Simulation summary

hexagonal intermetallic HfCuZn in P-62m; PET-OMAD-S (machine-learned potential); shear modulus (Hill average) 49.76 GPa; Young's modulus (Hill average) 132.1 GPa; elastic constant C11 193.3 GPa; elastic constant C12 72.97 GPa; elastic constant C13 119.0 GPa; elastic constant C33 142.5 GPa
tetragonal Cs₂AlH₅ (cesium aluminum hydride) in P4/mmm; HSE06; shear modulus (Hill average) 14.36 GPa; Young's modulus (Hill average) 34.26 GPa; elastic constant C11 40.54 GPa; elastic constant C12 0.32 GPa; elastic constant C13 10.22 GPa; elastic constant C33 47.85 GPa
monoclinic Sc₆HfZrO₁₂ (scandium hafnium zirconium oxide) in Pm; MACE-MPA-0 (machine-learned potential); shear modulus (Hill average) 77.93 GPa; Young's modulus (Hill average) 203.3 GPa; highest zone-centre vibration of the computed cell 601.4 cm⁻¹; energy of mixing from Sc3ZrO6 and Sc3HfO6 in the P21/m structure -0.142 meV/atom; Poisson's ratio (Hill average) 0.304; longitudinal speed of sound in a polycrystal 7.154 km/s
triclinic W₂OsTe₄ (tungsten osmium telluride) in P-1; PET-OMAD-S (machine-learned potential); shear modulus (Hill average) 24.21 GPa; Young's modulus (Hill average) 61.67 GPa; highest zone-centre vibration of the computed cell 226.2 cm⁻¹; Poisson's ratio (Hill average) 0.274; longitudinal speed of sound in a polycrystal 2.764 km/s; transverse speed of sound in a polycrystal 1.543 km/s
monoclinic Al₂Ga₄NP₃As₂ in Pm; GFN1-xTB (tight binding); shear modulus (Hill average) 34.94 GPa; Young's modulus (Hill average) 89.44 GPa; highest zone-centre vibration of the computed cell 475.4 cm⁻¹; energy of mixing from Ga6NP3As2 and Al6NP3As2 in the Pm structure -38.02 meV/atom; Poisson's ratio (Hill average) 0.280; Vickers hardness (empirical estimate) 5.276 GPa
FePdNi3 in P-1; EAM (force field); shear modulus (Hill average) 50.11 GPa; Young's modulus (Hill average) 135.0 GPa; Poisson's ratio (Hill average) 0.347; longitudinal speed of sound in a polycrystal 4.771 km/s; transverse speed of sound in a polycrystal 2.309 km/s; elastic Debye temperature 337.9 K
Rb4Cd4O2SeS3 in P1; MACE-MPA-0 (machine-learned potential); shear modulus (Hill average) 11.76 GPa; Young's modulus (Hill average) 30.04 GPa; highest zone-centre vibration of the computed cell 520.5 cm⁻¹; energy of mixing from Rb2Cd2OSe2 and Rb2Cd2OS2 in the C2/m structure 0.153 meV/atom; Poisson's ratio (Hill average) 0.278; longitudinal speed of sound in a polycrystal 2.944 km/s
Ca4MgTeS4 in Immm; SevenNet-0 (machine-learned potential); shear modulus (Hill average) 24.23 GPa; Young's modulus (Hill average) 62.76 GPa; highest zone-centre vibration of the computed cell 275.5 cm⁻¹; Poisson's ratio (Hill average) 0.295; longitudinal speed of sound in a polycrystal 5.229 km/s; transverse speed of sound in a polycrystal 2.818 km/s